First-principles data

[MACE-MPA-0 (machine-learned potential)] orthorhombic Al8CoIr2Ni (space group C222, #21): bulk modulus = 76 GPa